When O substituting for N (site 4 of 5) in YSc3InN5 in R3m (1 in 15) is calculated with r2SCAN meta-GGA, the substitution energy is -2.89 eV.
We ran DFT (PBEsol) on Cl on the I site (2-fold site) in Ag2TlI3 in Cmcm (1-in-12 replacement) and found that its substitution energy is -0.18 eV.
When As substituting for Ge in MnP-type PtGe in Pnma (1 in 16) is calculated with SevenNet-l3i5 (machine-learned potential), the substitution energy is 0.34 eV.
When P substituting for As in In2GaAsSb2 in Pmn21 (1 in 4) is calculated with DFT (PBEsol), the substitution energy is 0.03 eV.
We ran optB88-vdW on Si on the Al site (next to 8 Al, 2 Ta and 2 Ti) in Al6TaTi in P4/mmm (1-in-24 replacement) (remark: doubtful: it includes the strain energy of another functional's geometry) and found that its substitution energy is 0.25 eV.
We ran DFT (PBE) on Cd substituting for Al in ScAlO3 in R3c (1 in 8) and found that its substitution energy is 7.33 eV.
We ran r2SCAN meta-GGA on Ga on the Sn site in Si4Ge3Sn in R3m (1-in-4 replacement) (remark: doubtful: it includes the strain energy of another functional's geometry) and found that its substitution energy is -0.32 eV.
When Al on the Cd site in HgCdSe2 in P3m1 (1-in-9 replacement) is calculated with DFT (PBEsol), the substitution energy is -0.17 eV.